NbS2, sheet; HSE06; density of states N(E) averaged over approximately E_F ± 0.4 eV 0.439 states/eV per atom
B1 neptunium monosulfide, S_i[0] defect, 32-site supercell; PBEsol+D3(BJ)-ATM; density of states N(E) averaged over approximately E_F ± 0.4 eV 2.758 states/eV per atom; spin polarization around the Fermi energy 79.27 %; total magnetic moment per cell 63.01 μ_B; largest local magnetic moment (spin contribution) 3.304 μ_B
monoclinic Mg6RhPt (No. 12), V_Rh[0] defect, 32-site supercell; r2SCAN; density of states N(E) averaged over approximately E_F ± 0.4 eV 0.349 states/eV per atom
triclinic SbBrCl3 (No. 1), Cl_Br[0] defect (site 1 of 2), 30-site supercell; RS-DDH; computed energy separation between the highest filled and lowest empty states 3.406 eV
La3RhPt2In3 (P31m), Al substituting for In, 1 in 9; SevenNet-0 (machine-learned potential); substitution energy E_sub -0.34 eV
Ti3MoRh2 (P-3m1); r2SCAN; unit-cell edge length a 4.388 Å; length of lattice vector c 10.71 Å
monoclinic Ga6Te3SeS2 (No. 8); HSE12s; computed direct band gap 1.797 eV
tetragonal Zn3Se2Te(100) surface (No. 119), film 8.2 angstroms in thickness; r2SCAN+SOC (remark: doubtful: it includes the strain energy of another functional's geometry); surface energy σ 0.35 J m-2